We ran r²SCAN on the 14 O atoms (those within 4 Å of the defect) at an O vacancy holding one H (charge -1; as H on metal; the missing O was bonded to 2 Ga and 1 Zn; nearest metals Ga at 1.5 Å, Ga at 1.5 Å, Zn at 2.0 Å, Zn at 3.8 Å and In at 3.8 Å) in amorphous InGaZnO4 (remark: not checked against measurements; a learned potential made the glass; metals trap two of the electrons, and in HSE06 such forms are almost never as stable as charge +1; without the cell's charged background, about 0.2 eV higher per unit of positive charge) and found that its mean O 1s ΔBE (initial state, same atoms, defective minus defect-free) is -0.15 eV.
We ran DD-PBE0 on HSE06 geometries on the W(Hf)-H(i) associate in monoclinic hafnium dioxide (charge -1, spin 1, about C1 symmetry, nucleus: O with 1 W at 2.01 Å and 2 Hf at 2.01 to 2.08 Å, 2.01 Å from the atom with the most spin) and found that its isotropic hyperfine interaction with the oxygen-17 nucleus is -0.75 MHz, its anisotropic ¹⁷O hyperfine coupling constant b (A∥ = a + 2b) is 2.83 MHz, its e²qQ/h for ¹⁷O is -1.98 MHz and its local spin population from Voronoi analysis is 0.093 electrons.
When Ge at the W Σ3 (112) symmetric tilt GB with [1-10] tilt axis (bcc) (one impurity atom per 0.74 nm²) is calculated with r²SCAN (remark: this method missed its lab check), the segregation energy at the preferred site with respect to the substitutional position in bulk W (negative = exothermic) is -0.51 eV.
When Mn on Ga's site next to interstitial Li in wurtzite GaN [P63mc] (charge +1, spin 2, about C1 symmetry, nucleus: Mn with 4 N at 1.91 to 2.13 Å and 1 Li at 2.35 Å, part of the defect and with the most spin) is calculated with r²SCAN on HSE06 geometries, the local spin population from Voronoi analysis is 3.703 electrons.
We ran r²SCAN on r²SCAN+rVV10 geometries on a C atom (in a molecule with no bond to the surface; bonded to 2 H, N and C; one of 4 alike) of intact adsorbed Hf(NEtMe)4 on (0001)-oriented α-Al2O3 with its surface hydroxylated to 15.3 bridging OH per nm² (areal coverage of 0.73 per square nanometer) and found that its C Bader charge (ground state) is 0.35 e, its final-state partial charge on C from Bader analysis, including the charge of the core hole is -0.74 e, its adsorbate Bader electron gain in the core-hole state (overstates charge transfer) is 0.07 and its spread of initial-state C 1s binding-energy shifts over like sites (maximum minus minimum) is 0.13 eV.
When vacancy-mediated silver diffusion in rhodium aluminide [Pm-3m] (replacing rhodium, with a rhodium-site vacancy as its partner) is calculated with optB86b-vdW on r²SCAN geometries (remark: not checked against measurements; an upper bound; activation energies built on it missed their lab check), the migration barrier in all three dimensions is 3.27 eV and the E_saddle,max (solute hops) − E_min (solute–vacancy pair) is 2.14 eV.
We ran HSE on a Si dangling bond (backed by two Si and one Ge) with N in place of the Si near the interface of SiO2 on Si0.5Ge0.5(001) strained to Si (0.8 Å into the Si0.5Ge0.5 from interface 2) (remark: one site in one model) and found that its net spin magnetic moment in charge state -2 is 0.00 μB, its shortest bond length of the N atom, to Si, charge state -2 is 1.675 Å and its IAO-based partial atomic charge on N at total charge -2 is -1.09 e.
We ran DD-PBE0 on HSE06 geometries on the B(Al)-Mg(Al) associate in w-aluminium nitride (charge 0, spin 1/2, about Cs symmetry, nucleus: N with 1 B at 1.47 Å, 2 Al at 1.90 to 1.91 Å and 1 Mg at 2.12 Å, 3.26 Å from the atom with the most spin) (remark: the sign means little, as η is near 1) and found that its ¹⁴N quadrupole coupling constant e²qQ/h is 1.01 MHz.
We ran G0W0 from r²SCAN + r²SCAN+rVV10 relaxation energies on interstitial N in 2H-MoTe2 [P63/mmc] (remark: a lower state may be missing; not converged with the cell's size; not checked against measurements) and found that its (+1/0) charge transition level above the VBM is 0.49 eV.
When Mg on Si's site next to a vacancy of C in 4H-SiC [P63mc] (in its lowest form at each charge) is calculated with DD-r²SCAN (remark: not checked against measurements), the lowest eigenvalue of the elastic dipole tensor in charge state 0 (positive for lattice expansion) is 5.6 eV, the middle principal value of the elastic dipole tensor P_ij at q = 0 (positive = expands the crystal) is 5.8 eV and the largest principal value of the elastic dipole tensor in charge state 0 (positive for lattice expansion) is 7.6 eV.
We ran PBE0-D3(BJ)/SMD//B3LYP-D4 on the aqueous cleavage of the Si-Si bond of SiH2-SiH2 in the ring SiH2(SiH2)4 (a cluster model of amorphous silicon) by OH⁻ (3 further explicit waters, etchant at 1 mol/L, associative path) (remark: this method missed its lab check) and found that its ΔG of the product complex vs. separated reactants (25 °C) is -63.4 kJ/mol.
We ran LAK on r²SCAN geometries on an In atom (bonded to 4 O and 1 H; to 5 O without the defect; 1.97 Å from the defect) at an O vacancy holding one H (charge -1; as H on metal; the missing O was bonded to 2 In and 1 Ga; nearest metals Ga at 1.9 Å, In at 2.2 Å, In at 2.3 Å, In at 3.0 Å and In at 3.6 Å) in amorphous InGaO_x (In/Ga = 2/1) (remark: such values missed their lab check, which had only other elements; a learned potential made the glass; it may ionize in a larger cell; metals trap two of the electrons, and in HSE06 such forms are almost never as stable as charge +1; includes a lasting rearrangement of the glass) and found that its QCC C_Q for In-115 is -175 MHz.